Simulation summary

| Formula | Symmetry | Method | Result |
|---|---|---|---|
| tetragonal Al2 Ir2 Mn2 Ta1 V1 | P-4m2 | DFT-r2SCAN | free-carrier plasma frequency 0.55 eV; rms electron group velocity at E_F 1.95 ×10⁵ m/s; ρ_0λ product 342 ×10⁻¹⁶ Ω m²; smallest principal plasma frequency 0.54 eV; ħω_p (max) 0.58 eV; product of bulk resistivity and mean free path (ρ_0λ) along the optimal axis 321 ×10⁻¹⁶ Ω m² |
| cubic Au7 Cd16 Na6 | Fm-3m | DFT-r2SCAN | free-carrier plasma frequency 3.96 eV; rms electron group velocity at E_F 6.16 ×10⁵ m/s; ρ_0λ product 21.4 ×10⁻¹⁶ Ω m² |
| tetragonal Au6 Pd1 Zn1 | I4/mmm | DFT-r2SCAN | free-carrier plasma frequency 7.24 eV; rms electron group velocity at E_F 10.2 ×10⁵ m/s; ρ_0λ product 10.2 ×10⁻¹⁶ Ω m²; smallest principal plasma frequency 7.07 eV; ħω_p (max) 7.32 eV; product of bulk resistivity and mean free path (ρ_0λ) along the optimal axis 10.1 ×10⁻¹⁶ Ω m² |
| tetragonal Co6 Mo1 V1 | P4/mmm | DFT-r2SCAN | free-carrier plasma frequency 3.61 eV; rms electron group velocity at E_F 3.73 ×10⁵ m/s; ρ_0λ product 17.3 ×10⁻¹⁶ Ω m²; smallest principal plasma frequency 3.58 eV; ħω_p (max) 3.66 eV; product of bulk resistivity and mean free path (ρ_0λ) along the optimal axis 16.2 ×10⁻¹⁶ Ω m² |
| tetragonal Al1 Au6 Ti2 | P4_2/mnm | DFT-r2SCAN | free-carrier plasma frequency 3.13 eV; rms electron group velocity at E_F 3.46 ×10⁵ m/s; ρ_0λ product 18.7 ×10⁻¹⁶ Ω m²; smallest principal plasma frequency 2.86 eV; ħω_p (max) 3.26 eV; product of bulk resistivity and mean free path (ρ_0λ) along the optimal axis 17.4 ×10⁻¹⁶ Ω m² |
| monoclinic Br6 Cd1 Rb2 Tl1 | P2_1/c | r²SCAN+rVV10 | free-carrier plasma frequency 1.62 eV; rms electron group velocity at E_F 3.60 ×10⁵ m/s; ρ_0λ product 69.2 ×10⁻¹⁶ Ω m²; smallest principal plasma frequency 1.47 eV; ħω_p (max) 1.69 eV; product of bulk resistivity and mean free path (ρ_0λ) along the optimal axis 61.7 ×10⁻¹⁶ Ω m² |
| monoclinic Hf4 In3 N3 Zr2 | C2/c | DFT-r2SCAN | free-carrier plasma frequency 3.50 eV; rms electron group velocity at E_F 4.68 ×10⁵ m/s; ρ_0λ product 19.8 ×10⁻¹⁶ Ω m²; smallest principal plasma frequency 3.37 eV; ħω_p (max) 3.57 eV; product of bulk resistivity and mean free path (ρ_0λ) along the optimal axis 18.8 ×10⁻¹⁶ Ω m² |
| Sc3Zn4Ga2 | C2/m | DFT-r2SCAN | free-carrier plasma frequency 4.09 eV; rms electron group velocity at E_F 4.90 ×10⁵ m/s; ρ_0λ product 15.2 ×10⁻¹⁶ Ω m²; smallest principal plasma frequency 3.56 eV; ħω_p (max) 4.63 eV; product of bulk resistivity and mean free path (ρ_0λ) along the optimal axis 12.4 ×10⁻¹⁶ Ω m² |